DFT results

Compound & Symmetry & Case & Method & Remark & Result \\
\hline
amorphous InGaZnO_x (In/Ga/Zn molar ratio 5/1/6) & - & Zn atom (bonded to 4 O; 3.18 Å from the defect) at an O vacancy holding two H (charge +2; as one H on metal and a hydroxyl; the missing O was bonded to 3 In; nearest metals In at 2.0 Å, In at 2.3 Å, In at 2.6 Å, In at 2.9 Å and In at 3.3 Å) & DFT (r2SCAN) & not checked against measurements; a learned potential made the glass; without the cell's charged background, about 0.2 eV higher per unit of positive charge; with the core hole its sign may differ & initial-state chemical shift of the Zn 1s binding energy from its mean in the defect-free film -0.50 eV; Zn 1s binding energy shift in the initial-state approximation, relative to the same atom without the defect 0.04 eV \\
InGaZnO4 glass & - & one H2 molecule, at one cell's lowest site, centred 2.01 Å from the nearest atom of the undisturbed glass, closest contact H to Zn 2.00 Å, at rest & r²SCAN+rVV10 & a learned potential made the glass; for the intact gas, which may also react with the glass & maximum guest harmonic frequency in the frozen-host approximation 4040 cm-1; 2nd highest guest harmonic frequency in the frozen-host approximation 800 cm-1; 3rd highest guest harmonic frequency in the frozen-host approximation 640 cm-1; 4th highest guest harmonic frequency in the frozen-host approximation 460 cm-1; 5th highest guest harmonic frequency in the frozen-host approximation 300 cm-1; 6th highest guest harmonic frequency in the frozen-host approximation 260 cm-1 \\
P42/nmc-phase Hf0.5Zr0.5O2 whose cation sites are 3.12% Ba and whose O sites are 1.56% vacant, the vacancies compensating the dopant & - & clamped to the polar phase's (111) plane at -1% biaxial strain, in its own lowest orientation, one quasi-random Zr16Hf15BaO63 cell & DFT-LDA & not checked against measurements; the tetragonal cell is distorted, and is tetragonal only on average & minimum pseudocubic lattice parameter 5.052 Å; intermediate axis length of the pseudocubic unit cell 5.065 Å; longest pseudocubic lattice parameter 5.093 Å \\
amorphous In-Ga-Zn oxide (In:Ga:Zn = 5:1:3) & - & Zn atom (bonded to 4 O at 1.93 to 2.11 Å), defect-free, quenched sample 2 & LAK on r²SCAN geometries & such values missed their lab check; a learned potential made the glass & C_Q (e²qQ/h) of ⁶⁷Zn 30.1 MHz \\
dissociative ionization of gas-phase MnOCl2 by electron impact to give MnCl2⁺ + O + 2e⁻ & - & - & r²SCAN-D4//ωB97X-D3(BJ) & not checked against measurements & thermodynamic energy threshold E_thr at 0 K 13.53 eV \\
diamond cubic silicon & - & Ta interstitial, charge 0, spin 1/2, about C3v symmetry, nucleus: Si with 4 Si at 2.36 Å, 5.93 Å from the atom with the most spin, mean of 3 alike & DD-PBE0 on HSE06 geometries & sensitive to the k-mesh; the isotropic part lacks core polarization & isotropic HFCC of ²⁹Si -12.5 MHz; axial component b of the ²⁹Si hyperfine tensor (A∥ = a + 2b) -0.77 MHz \\
Σ5 (001) twist grain boundary in CsCl-type RhAl & - & - & DFT (r2SCAN) & - & nearest-neighbour Al–Al spacing (minimum) 2.76 Å; shortest Al-Rh contact 2.35 Å; nearest-neighbour Rh–Rh spacing (minimum) 2.89 Å \\
unimolecular decomposition of SiFClBrI(g) to SiFClI(g) and Br(g) & - & - & r²SCAN-D4//ωB97X-D3(BJ) & not checked against measurements & bond strength (BDE, 0 K) 3.82 eV \\
gaseous Cu(PF3)⁻ & - & singlet, anion of: (trifluorophosphine)copper & ωB97X-D3(BJ) & - & d(Cu–P) 2.619 Å \\
the gas-phase dissociative electron attachment e⁻ + PH2(SiMe3) → PH(SiMe3)⁻ + H & - & - & CCSD(T)//ωB97X-D3(BJ) & not checked against measurements & thermodynamic energy threshold E_thr at 0 K 1.74 eV \\
CF3* dissociation to CF2* + F* at the (110) surface of tungsten & - & - & rev-vdW-DF2 & this method missed its lab check; further bonds break past the saddle & intrinsic activation energy of the surface step, from the adsorbed reactant 0.03 eV \\
the reaction SiH* → H* + Si* on Rh(111) precovered with 7.0 SiCl per nm² & - & 1.01 nm² cell & rev-vdW-DF2 & the barrier may be too high, as the path starts above the reactants' lowest state; the layer rearranges into a higher form than its reference, and a lower one may exist & silicon-hydrogen distance in the activated complex (bond being broken) 2.04 Å; ν_imag of the transition state (magnitude, slab frozen) 414 cm-1; net adsorbate charge at the transition state from Bader analysis 0.68 e; ZPVE correction to the forward barrier height -0.07 eV \\
Ru_3 cluster on monolayer MoSe2 & - & lowest form found, unreacted with the surface & r²SCAN+rVV10 & this method missed its lab check; rests on an intact structure that is metastable against reacting with the surface & energy cost of splitting off one atom as an isolated adatom 1.79 eV \\
aqueous [Cd(H2O)7]²⁺ & - & capped trigonal prismatic, singlet & B3LYP-D4/C-PCM with no outer waters & - & d_min(Cd–OH2) 2.363 Å; longest Cd–water bond distance 2.434 Å \\
zinc-blende gallium phosphide & F-43m & O interstitial, charge -2, no free-carrier scattering, 1e20 defects/cm³ & r²SCAN + T-matrix and Boltzmann transport & this method missed its lab check on dopants that give free carriers; the defect's scattering is probably a little low & relative decrease in lattice thermal conductivity κL at room temperature 62 %; increase in thermal resistivity at room temperature 16 m K/kW \\
gas-phase ion-pair formation e⁻ + CH2OMe → CH3OCH⁺ + H⁻ + e⁻ & - & parent molecule: methoxymethyl radical & r²SCAN-D4//ωB97X-D3(BJ) & not checked against measurements & thermodynamic energy threshold E_thr at 0 K 11.00 eV \\
the reaction CC(O)C(O)O* → CCO* + CO2* on Cu(111) & - & - & r²SCAN+rVV10//rev-vdW-DF2 & the same calculation in rev-vdW-DF2 missed its lab check & intrinsic activation energy of the surface step, from the adsorbed reactant 0.11 eV \\
a free-standing (101) film of 8 cation layers cut from polar orthorhombic (Pca21) ZrO2 & - & polar axis c, with 3 × (O replaced by NH) on each face per 37 Å² cell, faces named by its polarization as cut & r²SCAN on r²SCAN+rVV10 geometries & not checked against measurements & energy of the parent bulk crystal relative to the bulk monoclinic (P21/c) phase 50.0 meV per cation \\
adlayer of Me-amd on Si-terminated IrSi(011) (axes b < a < c) & - & 1.57 nm² cell, Me-amd: N,N'-dimethylacetamidinate & r²SCAN+rVV10//rev-vdW-DF2 & not checked against measurements; a forced packing, past saturation & ΔEf per adsorbate at θ = 4.4 nm⁻² (ref. CH4(g), NH3(g), H2(g)) 3.97 eV; ΔEf per adsorbate at θ = 5.1 nm⁻² (ref. CH4(g), NH3(g), H2(g)) 4.37 eV \\
amorphous TiO2 surface bearing 4.1 OH groups per nm² & - & reaction O-H* + Ru(tmm)(CO)3 → O-Ru(CO)3(tmm·H)* (Ru(tmm)(CO)3 = tricarbonyl(trimethylenemethane)ruthenium) at a full inhibitor layer of pyridine (bound by pyridine + H* → C5H6N*; 1.4 per nm²), 1.46 nm² cell, gas at 10 Pa & transition-state theory on HSE06-D3(BJ)//r²SCAN+rVV10 & not checked against measurements; a higher saddle may lie on the way; an unconfirmed saddle; one patch of a glass that a learned potential made; the reference layer relaxed to a lower form; with estimated vibrations & Arrhenius activation energy of the surface reaction starting from the adsorbed state at 250 °C 1.11 eV; base-10 logarithm of the unimolecular rate constant from the adsorbed state in s⁻¹ at 250 °C 2.6; decadic logarithm of the reverse reaction rate constant, k in s⁻¹, at 250 °C 7.1; log10 of the site-normalized forward reaction rate in s⁻¹ at 250 °C, treating the reaction as irreversible -3.7 \\
bare TiN(100) surface & - & surface Ti atom (bonded to 5 N, and to O of the adsorbate; 0.5 Å above the adsorbate-free surface's top heavy atom) beside the adsorbed product of the step RuO4 → RuO3* + O*, coverage 0.86 per nm² & r²SCAN ΔSCF on r²SCAN+rVV10 geometries & its lab check passed, but had no case like this; may be in another magnetic state; the product may have lower forms; may include a change of magnetic state & Ti 2p3/2 core-level shift with respect to the substrate line -0.11 eV; screening component of the substrate-referenced titanium 2p3/2 binding-energy shift 0.62 eV \\
CH3C(CH2)NH2/NiSi(111) with mixed Ni/Si termination & - & - & detailed balance with unit sticking on optB88-vdW//rev-vdW-DF2 & the same calculation in rev-vdW-DF2 missed its lab check on binding energies & log₁₀ of the desorption rate coefficient in s⁻¹ at 200 °C -4.1; log₁₀ of the desorption rate coefficient in s⁻¹ at 300 °C -0.1; log₁₀ of the desorption rate coefficient in s⁻¹ at 400 °C 2.8 \\
Ru in place of one Si atom 0.6 Å below the Ni-terminated δ-Ni2Si(100) surface & - & axes b < a < c & r²SCAN+rVV10 on rescaled rev-vdW-DF2 geometries & the same calculation in rev-vdW-DF2 missed its lab check on pure metals; reference state: metastable, as a structure with a displaced host atom lies lower & energy change on moving the impurity to this site from an equivalent site 3.5 Å below the surface -0.34 eV \\
amorphous In-Ga-Zn oxide (In:Ga:Zn = 1:1:2) & - & Ga atom (bonded to 4 O; 2.88 Å from the defect) at interstitial H (charge -1; as H on metal; nearest metals Zn at 1.7 Å, In at 1.9 Å, Ga at 2.9 Å, Zn at 3.4 Å and Zn at 3.5 Å) & HSE06 on r²SCAN geometries & such values missed their lab check; a learned potential made the glass; usually not the lowest form at this charge & gallium-71 quadrupolar coupling C_Q -22.6 MHz \\
α-cristobalite SiO2(101) surface with 4.9 single silanols/nm² & - & etch step (*O)SiF3 + H2S(g) → *OH + SiF3(SH)(g) (H2S breaking the last Si-O back bond; once the site has reacted with 2 HF), 1.63 nm² cell & HSE06-D3(BJ)//r²SCAN+rVV10 & - & vacuum-referenced energy of the slab's lowest unoccupied state after reaction and desorption of any volatile product -1.31 eV \\
amorphous SiO2 with one OH group to six Si (modelled as Si36O75H6) & - & one NH3 molecule, at one cell's lowest site, centred 2.52 Å from the nearest atom of the undisturbed glass, closest contact N to H 1.65 Å & r²SCAN+rVV10 & not checked against measurements; the glass is a bond-switching model & E_sol (vs. free gas, < 0 if bound) -0.79 eV; zero-point correction to the dissolution energy 0.11 eV \\
the gas-phase reaction Al(N(CH3)2)2F → AlH(N(CH3)2)F + CH3NCH2 & - & - & PBE0-D3(BJ) & - & size of the transition state's single imaginary frequency 555 cm-1; carbon-hydrogen distance in the activated complex (bond being broken) 1.744 Å; aluminum-nitrogen distance in the activated complex (bond being broken) 1.957 Å; forming Al-H bond distance at the TS 1.71 Å \\
Ru(0001) (clean surface) & - & reaction [C2H3O2]* + Ru(EtCp)(dmpd) → dmpd* + [C2H3O2]Ru(EtCp)* (Ru(EtCp)(dmpd) = (2,4-dimethylpentadienyl)(ethylcyclopentadienyl)ruthenium) at a full inhibitor layer of acetic acid (bound by AcOH → C2H3O2* + ½ H2; 7.6 per nm²), less one molecule per cell,, 1.57 nm² cell, gas at 10 Pa & transition-state theory on rev-vdW-DF2//r²SCAN+rVV10 & not checked against measurements; from a constrained structure, not a true saddle; with estimated vibrations & base-10 logarithm of the unimolecular rate constant from the adsorbed state in s⁻¹ at 250 °C -32.9 \\
amorphous InGaZnO_x (In/Ga/Zn molar ratio 1/2/1) & - & O atom (neighbours Ga at 1.85 Å (which has 3 O), In at 2.10 Å (5 O), In at 2.22 Å (6 O); 2.73 Å from the defect) at an O vacancy holding one H (charge +1; as H on metal; the missing O was bonded to 1 In, 1 Ga and 1 Zn; nearest metals Ga at 1.7 Å, Zn at 1.9 Å, In at 2.9 Å, Zn at 3.5 Å and Ga at 3.5 Å) & LAK on r²SCAN geometries & such values missed their lab check; a learned potential made the glass; includes a lasting rearrangement of the glass & ¹⁷O C_Q 3.75 MHz; electric-field-gradient (EFG) asymmetry η 0.57 \\
β-Ga2O3 (C2/m) with substitutional Mo_Ga at a concentration of 1.6×10²¹ cm⁻³ (4.17% of Ga sites) & - & periodic array of neutral dopants, site beside 6 O, at the undoped r2SCAN lattice, no spin-orbit coupling & LAK on r²SCAN geometries & not checked against measurements; other states lie between the host-like edges & calculated bandgap shift upon doping, measured between the host-like band edges 0.164 eV \\
tetragonal (P42/nmc) HfO2 with Sm on 18.8% of the cation sites and compensating vacancies on 4.69% of the O sites & - & stress-free, one quasi-random Hf26Sm6O61 cell & r²SCAN+rVV10 & not checked against measurements; the tetragonal cell is distorted, and is tetragonal only on average; nearer to cubic than to tetragonal & minimum pseudocubic lattice parameter 5.141 Å; intermediate axis length of the pseudocubic unit cell 5.142 Å; longest pseudocubic lattice parameter 5.150 Å \\
Mg and Zr co-doped wurtzite GaN (16.7% and 16.7% of cation sites, respectively) & - & (0001) film at -2% biaxial strain, one quasi-random Ga32Mg8Zr8N48 cell, single domain & DFT (PBEsol) & the same calculation in r2SCAN+rVV10 missed its lab check & piezoelectric strain coefficient d33,f of a clamped thin film, normal to the film plane 4.35 pm/V \\